Simulation summary

Formula & System & Method & Remark & Result \\
\hline
H2O2-induced Hf–N bond breaking without O–O dissociation at an oxidized hafnium nitride surface in water (cluster model: HfF3-NH2) & 3 further explicit waters, etchant at 1 mol/L, a path on which the metal first binds the new group & r²SCAN-D4/SMD//B3LYP-D4 & this method missed its lab check; includes the metal's uptake of water; the metal may hold too few waters & free energy of the pre-reaction complex with respect to the isolated reactants at 25 °C -151.9 kJ/mol; ΔG‡(TS1) vs. separated reactants (Hf–O formation, 25 °C) -130.4 kJ/mol; free-energy difference at 25 °C (first intermediate, with the bond intact and a non-water entering group attached to the metal, minus separated reactants) -141.8 kJ/mol; ΔG(TS2, 3 H transfers) vs. separated reactants at 25 °C -136.8 kJ/mol; Gibbs free energy change at 25 °C from the separated reactants to the second intermediate, with the bond intact and a new non-water ligand on the metal center -170.4 kJ/mol; Gibbs energy of the third activated complex (breaking of the Hf-N bond and transfer of H) minus that of the separated reactants at 25 °C -125.5 kJ/mol \\
wet chemical oxidation of the Si-Si bond of SiH(SiH3)2-SiH3 (Si cluster model) with aqueous H2O2 & 6 further explicit waters, etchant at 1 mol/L, multistep oxidation & ωB97M-V/C-PCM//B3LYP-D4 & this method missed its lab check & free energy of the pre-reaction complex with respect to the isolated reactants at 25 °C 38.8 kJ/mol; free energy of activation from the separated reactants to the first transition state at 25 °C (Si–O bond formation with 2 hydrogen transfers) 107.7 kJ/mol; ΔG (separated reactants → intermediate, bond uncleaved, T = 25 °C) 99.8 kJ/mol; Gibbs free energy of TS2 (Si–O formation, Si–Si and O–O cleavage, H transfer) relative to the separated reactants at 25 °C 129.4 kJ/mol; relative free energy of the product complex (PC) at 25 °C, with the sum of the isolated reactants set to zero -445.9 kJ/mol \\
Ti-O bond-breaking step in wet etching of TiO2 (modeled by the Ti(OH)2F-OTi(OH)3 cluster) by liquid water & 3 further explicit waters, in pure water, hydrolysis & PBE0-D3(BJ)/SMD//B3LYP-D4 & this method missed its lab check; includes the metal's uptake of water; the metal may hold too few waters; forms with a further bridge, which can be much lower, were left out & free energy of the pre-reaction complex with respect to the isolated reactants at 25 °C -4.2 kJ/mol; relative free energy of the product complex (PC) at 25 °C, with the sum of the isolated reactants set to zero 29.3 kJ/mol \\
the aqueous cleavage of the Si-O bond of Si(GeH3)3-OH (a cluster model of SiGe) by HF2⁻ & 3 further explicit waters, etchant at 1 mol/L, associative path & PBE0-D3(BJ)/SMD//B3LYP-D4 & this method missed its lab check & free energy of the pre-reaction complex with respect to the isolated reactants at 25 °C 18.5 kJ/mol; free energy of activation from the separated reactants to the first transition state at 25 °C (Si–F bond formation with 2 hydrogen transfers) 56.8 kJ/mol; G_rel of the intermediate (adduct, 25 °C, separated reactants as reference) 46.5 kJ/mol; relative free energy of the product complex (PC) at 25 °C, with the sum of the isolated reactants set to zero 18.1 kJ/mol \\
Si-O bond-breaking step in wet etching of SiO2 (modeled by the Si(OH)2F-OSi(OH)3 cluster) by liquid water & 2 further explicit waters, in pure water, associative path & DLPNO-CCSD(T)/CBS//B3LYP-D4 plus ωB97M-V/SMD solvation & this method missed its lab check & free energy of the pre-reaction complex with respect to the isolated reactants at 25 °C 6.4 kJ/mol; ΔG‡(TS1) vs. separated reactants (Si–O formation, 25 °C) 36.5 kJ/mol; relative free energy ΔG of the adduct IM1 at 25 °C (separated reactants taken as zero) 36.5 kJ/mol; free energy of intermediate 2 (an adduct) with respect to the isolated reactants at 25 °C 70.8 kJ/mol; ΔG(INT3, adduct) vs. separated reactants at 25 °C 58.4 kJ/mol; ΔG‡ of TS4 (Si–O bond scission) measured from the separated reactants at 25 °C 59.0 kJ/mol \\
reaction of SiH3-SiH3 with H2O in water breaking the Si-Si bond (Si cluster model) & no further explicit waters, etchant at 1 mol/L, direct path with no adduct & PBE0-D3(BJ)/SMD//B3LYP-D4 & this method missed its lab check; a structure keeps a stray imaginary mode & free energy of the pre-reaction complex with respect to the isolated reactants at 25 °C 9.6 kJ/mol \\
Ga(OH)2(H2O)-OSn(OH)3 + HF reaction in water (Ga-O cleavage, cluster model of In, Ga, Zn or Sn oxide, e.g. IGZO, ITO) & 3 further explicit waters, etchant at 1 mol/L, a path on which the metal first binds the new group & r²SCAN-D4/SMD//B3LYP-D4 & this method missed its lab check; includes the metal's uptake of water; the metal may hold too few waters; forms with a further bridge, which can be much lower, were left out & free energy of the pre-reaction complex with respect to the isolated reactants at 25 °C -83.4 kJ/mol; free energy of activation from the separated reactants to the first transition state at 25 °C (Ga–F bond formation with 3 hydrogen transfers) -72.8 kJ/mol; G_rel of the intermediate after coordination of a new non-water ligand to the metal and before bond cleavage (25 °C, reference: separated reactants) -102.5 kJ/mol; ΔG‡(TS2) with respect to the separated reactants for Ga–O bond scission at 25 °C -69.6 kJ/mol; relative free energy of the product complex (PC) at 25 °C, with the sum of the isolated reactants set to zero -79.2 kJ/mol \\
acidic Si–O hydrolysis (cluster: Si(OSiH3)(OH)2-OSiH3, model for: SiO2, etchant: aq. H3O⁺) & 4 further explicit waters, etchant at 1 mol/L, associative path & r²SCAN-D4/SMD//B3LYP-D4 & this method missed its lab check; probably too high, as the hydronium must stay beside the bond & free energy of the pre-reaction complex with respect to the isolated reactants at 25 °C 17.6 kJ/mol; relative free energy ΔG of the adduct IM1 at 25 °C (separated reactants taken as zero) 68.2 kJ/mol; free energy of intermediate 2 (an adduct) with respect to the isolated reactants at 25 °C 79.0 kJ/mol; ΔG(INT3, adduct) vs. separated reactants at 25 °C 80.8 kJ/mol; relative free energy of the product complex (PC) at 25 °C, with the sum of the isolated reactants set to zero 38.8 kJ/mol \\
cleavage of the Ge-H bond of GeH(SiH3)2-H (a cluster model of SiGe) by F⁻ with NH4⁺ in aqueous solution & 3 further explicit waters, etchant at 1 mol/L, its parts already together, direct path with no adduct & r²SCAN-D4/SMD//B3LYP-D4 & this method missed its lab check & free energy of the pre-reaction complex with respect to the isolated reactants at 25 °C 32.0 kJ/mol; Gibbs energy of the transition state relative to the separated reactants (Ge-F forms, Ge-N forms, Ge-H breaks and H transfer, 25 °C) 132.5 kJ/mol; relative free energy of the product complex (PC) at 25 °C, with the sum of the isolated reactants set to zero 53.1 kJ/mol \\
Si–O bond cleavage in Si(OH)3-OSi(OH)2F (a cluster model of SiO2) by HF in aqueous solution & 3 further explicit waters, etchant at 1 mol/L, associative path & r²SCAN-D4/SMD//B3LYP-D4 & this method missed its lab check & free energy of the pre-reaction complex with respect to the isolated reactants at 25 °C 2.8 kJ/mol; free energy of activation from the separated reactants to the first transition state at 25 °C (Si–F bond formation with 2 hydrogen transfers) 38.1 kJ/mol; relative free energy ΔG of the adduct IM1 at 25 °C (separated reactants taken as zero) 23.7 kJ/mol; Gibbs free energy change from the isolated reactants to the second transition state (hydrogen transfer) at 25 °C 25.8 kJ/mol; free energy of intermediate 2 (an adduct) with respect to the isolated reactants at 25 °C 26.3 kJ/mol; ΔG(TS3, Si–O cleavage) vs. separated reactants at 25 °C 32.1 kJ/mol \\
the aqueous cleavage of the Hf-O bond of HfF3-OHf(OH)3 (a cluster model of HfO2) by acid hydrolysis with H3O⁺ & 3 further explicit waters, etchant at 1 mol/L, hydrolysis & PBE0-D3(BJ)/SMD//B3LYP-D4 & this method missed its lab check; includes the metal's uptake of water; the metal may hold too few waters; forms with a further bridge, which can be much lower, were left out & free energy of the pre-reaction complex with respect to the isolated reactants at 25 °C -121.8 kJ/mol; ΔGTS relative to the free reactants for Hf–O bond scission at 25 °C -57.0 kJ/mol; relative free energy of the product complex (PC) at 25 °C, with the sum of the isolated reactants set to zero -88.1 kJ/mol \\
H3O⁺-assisted hydrolysis of the Ge–N bond of GeF3-NH2 (a model cluster for the oxidized germanium nitride surface) in water & 3 further explicit waters, etchant at 1 mol/L, associative path & r²SCAN-D4/SMD//B3LYP-D4 & this method missed its lab check & free energy of the pre-reaction complex with respect to the isolated reactants at 25 °C 29.9 kJ/mol; ΔG‡(TS1) vs. separated reactants (Ge–O formation, 25 °C) 32.4 kJ/mol; relative free energy ΔG of the adduct IM1 at 25 °C (separated reactants taken as zero) 5.7 kJ/mol; free energy of intermediate 2 (an adduct) with respect to the isolated reactants at 25 °C -33.4 kJ/mol; Gibbs free energy of TS3 (Ge-O bond formation) relative to the separated reactants at 25 °C -18.9 kJ/mol; ΔG(INT3, adduct) vs. separated reactants at 25 °C -77.5 kJ/mol \\